DFT results

formula; symmetry; theory; density of states within about 0.4 eV of the Fermi energy [states/eV per atom]
intermetallic Nb8Cu; Fmmm; r²SCAN; 1.017